[r2SCAN+rVV10] Sr2PaNpS6 (space group P21/c): mean Bader basin volume (Sr) = 19.4 Å³, mean Bader basin volume (Pa) = 18.5 Å³, mean Bader basin volume (Np) = 20.6 Å³, mean Bader basin volume (S) = 31.2 Å³
[r²SCAN] Y6CO5 (space group #12): absorption of a small sphere in water (400 to 700 nm) = 64 μm²/μm³, absorption of a small sphere in water (700 to 1350 nm) = 2.3 μm²/μm³
[r2SCAN shifted to the HSE06 gap] PdAg2SrF6 (space group #14): refractive index at 589 nm (along b) = 1.76, refractive index at 589 nm (at 29° from c) = 1.78, refractive index at 589 nm (at 38° from a) = 1.92
[r2SCAN+rVV10] S (space group #5): mean Bader charge (S) = 0.00 e
[r2SCAN+SOC] SnCa2Cs3Cl9 (space group #164): r2SCAN gap with the coupling = 3.98 eV
[r2SCAN+rVV10] ZrK2S3 (space group #63): electrons per atom (filled shells, K 3p) = 6.0, band centre from the valence band top (filled shells, K 3p) = -13.23 eV, electrons per atom (filled shells, Zr 4d) = 2.7, electrons per atom (filled shells, S 3p) = 4.9, band centre from the valence band top (filled shells, S 3p) = -1.73 eV
[HSE06] MnBi2SbO8 (space group #65): sizes of the largest moments within atomic spheres (Mn) = 3.52 μB, sizes of the largest moments within atomic spheres (O) = 0.11 μB
[r2SCAN+U] VO2 (space group #62): electrons per atom (filled shells, V 3d) = 3.0, band centre from the valence band top (filled shells, V 3d) = -3.96 eV, electrons per atom (filled shells, O 2p) = 4.8, band centre from the valence band top (filled shells, O 2p) = -4.44 eV
[r²SCAN] Al4Ir5Ti (space group #123): bulk modulus = 250 GPa
[r2SCAN+rVV10 shifted to the HSE06 gap] KNaMg2Sb2 (space group P4mm): refractive index at 589 nm (across c) = 3.33, refractive index at 589 nm (along c) = 3.32
[r²SCAN] Zn2Ni3Ti (space group #164) (remark: metallic, and in good metals electrons carry most of the heat): bulk over shear modulus = 3.16, longitudinal sound speed = 5.49 km/s, transverse sound speed = 2.59 km/s, mean sound speed = 2.92 km/s, Debye temperature = 378 K, minimum lattice thermal conductivity = 1.1 W/(m K)
[r2SCAN+rVV10] AgGeTe4 (space group P21/m): plasma frequency = 2.11 eV, rms Fermi velocity = 3.32 ×10⁵ m/s, resistivity times mean free path = 40.4 ×10⁻¹⁶ Ω m², lowest plasma frequency = 1.48 eV, highest plasma frequency = 2.39 eV, resistivity times mean free path along best axis = 31.8 ×10⁻¹⁶ Ω m²
[r²SCAN] Mn3ScGe2 (space group #194): states at the Fermi level per eV per atom of its element (Sc 3d) = 0.70, states at the Fermi level per eV per atom of its element (Mn 3d) = 0.66, states at the Fermi level per eV per atom of its element (Ge 4s) = 0.010, states at the Fermi level per eV per atom of its element (Ge 4p) = 0.18
[HSE06] U2MnRb2S6 (space group #12): calculated band gap = 2.07 eV
[r²SCAN] SrLaIn2 (space group Pmmm): unscreened plasma energy of free electrons = 3.61 eV, least unscreened plasma energy over polarisations = 2.77 eV, lowest plasmon = 10.95 eV, plasmonic quality −ε1/ε2 at 633 nm = 0.30, sunlight absorbed by an opaque piece = 40 %, daylight through a 10 nm film = 27 %
[HSE06] Mn2CaO6 (space group #12): sizes of the largest moments within atomic spheres (Mn) = 2.47 μB, sizes of the largest moments within atomic spheres (O) = 0.43 μB
[r²SCAN] Ba5Ga6 (space group Cmmm): mean Bader charge (Ba) = 1.13 e, mean Bader charge (Ga) = -0.94 e
[r²SCAN] MnTiYGe2 (space group #119): nearest neighbours (Ge–Ge) = 2.53 Å, nearest neighbours (Mn–Ge) = 2.57 Å, nearest neighbours (Ti–Ge) = 2.57 Å, nearest neighbours (Y–Ge) = 3.12 Å
[r2SCAN+rVV10] C14H14MoO6 (space group #2): mean Bader basin volume (Mo) = 13.2 Å³, mean Bader basin volume (H) = 6.0 Å³, mean Bader basin volume (C) = 9.3 Å³, mean Bader basin volume (O) = 17.6 Å³
[r²SCAN] YRb3F6 (space group #225): energy above hull = 66 meV/atom, cohesive energy = 4.67 eV/atom, density = 3.49 g/cm³
[r²SCAN] MgTiPd2Cu2Al2 (space group P-4m2): colour CIELAB (L*) = 75, colour CIELAB (a*) = 1, colour CIELAB (b*) = -5, colour CIELAB (C*) = 5
[r2SCAN+rVV10] C20H30N2O6P2 (space group #2): electron density of states mass = 13 m_e, effective density of conduction states at 300 K = 1.2e+21 per cm³, distance to the next conduction band = 0.41 eV, hole mass = 6.3 m_e, hole density of states mass = 10 m_e, effective density of valence states at 300 K = 8.3e+20 per cm³
[r²SCAN] Pa2TeO8 (space group C2/m): distance to the next valence band = 0.47 eV
[r²SCAN] InPt4P (space group #123): elastic constant (C11) = 249 GPa, elastic constant (C12) = 211 GPa, elastic constant (C13) = 120 GPa, elastic constant (C33) = 240 GPa, elastic constant (C44) = 34.0 GPa, elastic constant (C66) = 149 GPa
[r2SCAN+U+rVV10] IrFeCl6 (space group #163): electron density of states mass = 20 m_e, effective density of conduction states at 300 K = 2.2e+21 per cm³, distance to the next conduction band of its spin = 0.01 eV, hole mass = 4.6 m_e, hole density of states mass = 12 m_e, effective density of valence states at 300 K = 1e+21 per cm³
[r²SCAN] Zn4Ba4N (space group #139): mean Bader basin volume (Ba) = 30.2 Å³, mean Bader basin volume (Zn) = 33.8 Å³, mean Bader basin volume (N) = 15.8 Å³
[r²SCAN] Mn2As (space group #129): resistivity times mean free path along worst axis = 50.9 ×10⁻¹⁶ Ω m²
[r²SCAN] AlGdO3 (space group #74): electrons per atom (filled shells, Gd 5d) = 1.2, band centre from the valence band top (filled shells, Gd 5d) = -2.65 eV, electrons per atom (filled shells, Gd 4f) = 7.1, band centre from the valence band top (filled shells, Gd 4f) = -2.52 eV, electrons per atom (filled shells, Al 3p) = 0.6, band centre from the valence band top (filled shells, Al 3p) = -3.90 eV
[r²SCAN] SnAuPd6 (space group #12): interband ε2 (3 eV) = 10, interband ε2 (5 eV) = 5.6
[r²SCAN] Pr7Ni3 (space group P63mc): mean Bader charge (Pr) = 0.71 e, mean Bader charge (Ni) = -1.66 e
[r²SCAN] SnPt6Sr2Si (space group #12): states at the Fermi level = 0.28 per eV per atom
[r²SCAN] BiHo3Na4O8 (space group #166): formation energy = -2.67 eV per atom